Ba2MgZn3Ga4 [C222]; DFT (r2SCAN); cell parameter a 6.385 angstrom; unit cell dimension b 6.407 angstrom; length of lattice vector c 11.19 angstrom
SrRuFeGe2(1 0 0) surface [I-4m2], 8.2 Å thick film; DFT (r2SCAN); E_vac − EF 3.92 eV
AlB2-type hafnium diboride(10-11) surface [P6/mmm], 6.4 Å thick film; DFT (r2SCAN); surface formation energy 3.04 J/m^2
Ga6As4PSb [P1]; DFT-PBEsol; V/N 23.4 Å3/atom
SrYSe2F [P4/nmm]; hybrid DFT (HSE06); calculated band gap 0.78 eV
CsCu2Cl2I [P21/m]; PET-OMAD-S+D3(BJ) (machine-learned potential); heat of formation -1.00 eV/atom
Cu4ZnSn [F-43m], As at the Sn position, 1-in-4 replacement; SevenNet-l3i5 (machine-learned potential); substitution energy 0.58 eV
CaAs [P-62m]; DFT-PBEsol; heat of formation -1.09 eV/atom
H6SeSBr2 [R3m]; vdW-DF3-opt1 (remark: doubtful: it relaxed to a cell whose proportions differ from the given one's by over 8%); V/N 15.2 Å3/atom
FeRh5Pt4(1 0 1) surface [P4/mmm], 10.7 Å thick film; DFT-PBEsol (remark: not the ground state); average DOS within approximately ±0.2 eV of the Fermi level 1.651 states/eV per atom; spin polarization near the Fermi level 4.01 %; maximum local spin moment 2.856 μB
AlPSSe3 [P1], neutral Se-on-S antisite, 36-atom cell; vdW-DF-cx; calculated widest gap in the density of states around EF 1.555 eV; calculated energy gap between occupied and unoccupied states 1.555 eV
TiMo(1 0 0) surface [Pmmn], 11.1 Å thick film; HISS; calculated band gap 0.00 eV